Within GGA-PBEsol, FeAl [Imma, No. 74] (+3% biaxial strain in the (001) plane, other dimensions held) (remark: without LO-TO splitting) is found to have a top optical phonon of 361 cm⁻¹.